First-principles data

At the LDA level, a (010) slab of Sn2Ni3CuSb (Cm, #8) (9.9 Å thick) (remark: doubtful: it includes the strain energy of another functional's geometry) shows a surface energy σ of 1.50 J/m^2.
At the PBEsol level, AuNiMn4N2 (P-6m2, #187) shows an aggregate shear-wave velocity VS of 3.068 km s⁻¹ and a Debye temperature from elastic wave velocities of 464.2 K.
According to mBEEF, the neutral point defect V_Se (site 5 of 6) in Sn4ZrS4Se6 (P3m1, #156) (supercell of 45 atoms) (remark: doubtful: the moment doesn't fit the electron count, so bands are partly filled on this k-mesh) has a total spin magnetic moment of the cell of 1.759 Bohr magnetons and a maximum local spin moment of 0.415 Bohr magnetons.
At the LDA level, NbTa3Hf2C6 (P-1, #2) shows a near-Fermi-level density of states (DOS, window half-width ≈ 0.4 eV) of 0.292 states/eV per atom.
At the OFR2 level, the neutral point defect V_Mo in Cu2Pt9Mo (P4/mmm, #123) (supercell of 48 atoms) shows a near-Fermi-level density of states (DOS, window half-width ≈ 0.4 eV) of 0.966 states/eV per atom.
According to r2SCAN+SOC, L12 InPt3 (Pm-3m, #221) has a near-Fermi-level density of states (DOS, window half-width ≈ 0.4 eV) of 0.667 states/eV per atom.
According to r2SCAN+rVV10, the point defect S_O (site 1 of 2) in Mn3B2O6 (Pnnm, #58) (1 out of 24) (remark: not the ground state) has a calculated widest DOS gap near the Fermi level EF of 1.811 eV and a calculated electronic gap between occupied and empty levels of 1.811 eV.
At the r2SCAN+D3(BJ) level, the neutral point defect V_Rh (11-fold site) in Ga2Rh4Mg5 (P-1, #2) (supercell of 33 atoms) shows a near-Fermi-level density of states (DOS, window half-width ≈ 0.4 eV) of 0.274 states/eV per atom.
At the SevenNet-0 (machine-learned potential) level, LaNi3PtGa6 (Amm2) shows a polycrystalline shear modulus in the Voigt-Reuss-Hill approximation of 24.52 GPa, an E_VRH of 68.67 GPa, a highest Γ-point phonon frequency of the simulation cell of 209.9 cm-1, a ΔE_mix vs. P-6m2 LaPt4Ga6 and P-6m2 LaNi4Ga6 of -8.826 meV atom⁻¹, a ν (Hill average) of 0.400 and a longitudinal wave velocity of the polycrystalline aggregate of 4.103 km s⁻¹.
At the PBEsol level, Ti2MoHf2S5Se5 (Cm, #8) shows a near-Fermi-level density of states (DOS, window half-width ≈ 0.4 eV) of 0.399 states/eV per atom, a degree of spin polarisation around EF of 10.25 % and a maximum local spin moment of 0.726 Bohr magnetons.
According to r2SCAN, a (10-10) slab of Al3Pd2RhHf3 (P-62m, #189) (12.4 Å thick) has an E_vac − EF of 3.95 eV.
According to LDA (VWN), a sheet of Mg2Al2S2Se3 (P-3m1) (2 layers) has a calculated minimum direct band gap of 1.406 eV.
At the PBEsol level, Na substituting for Zr in ZrS (P4/nmm) (1 in 16) shows a ΔE_sub of 0.63 eV.
At the r2SCAN level, the (010) surface of Ca2PF (Pmmn) (10.6 Å film) shows an average nearest-neighbour interatomic distance of 2.561 Å, a separation of the film's two opposite outermost atomic planes of 8.778 Å and a separation of the closest pair of atoms of 2.249 Å.
At the HSE06 level, GaY (Cmcm, #63) shows a near-Fermi-level density of states (DOS, window half-width ≈ 0.4 eV) of 0.548 states/eV per atom.
According to optPBE-vdW, a (110) slab of RuMnTa2 (P4/mmm, #123) (8.7 Å thick) has a magnetization M of 0.00 μB/atom.
At the PBEsol level, Ga substituting for In in Gd4RhIn (F-43m) (1 in 4) shows a ΔE_sub of 0.05 eV.
At the SevenNet-0 (machine-learned potential) level, a (100) slab of FeCaO2Cl (C2/m, #12) (9.4 Å thick) (remark: not the ground state) shows a surface energy σ of 0.71 J/m^2.
At the DD-RSH-CAM level, the point defect Se_Cl (2-fold site) in H4CdCN2OCl2 (P-1, #2) (1 out of 8) shows a calculated electronic gap between occupied and empty levels of 3.359 eV, a total spin magnetic moment of the cell of 1 Bohr magnetons and a maximum local spin moment of 0.544 Bohr magnetons.
According to BEEF-vdW, Cd3Mg2Se2Te3 (Cm, #8) (remark: doubtful: it includes the strain energy of another functional's geometry) has a ΔEf of -0.73 eV per atom.
At the PBEsol level, CdPbSe2 (P6_3mc, #186) shows a calculated VBM–CBM gap of 0.97 eV.
According to r2SCAN, a (100) slab of LaCN2F (Cmcm, #63) (3.8 Å thick) has a surface energy σ of 0.48 J/m^2.
According to r2SCAN, Ga2AlIn2P4As (Cm, #8) has a calculated VBM–CBM gap of 1.51 eV.
At the HISS level, Bi5Se8 (F-43m) shows a calculated VBM–CBM gap of 0.00 eV.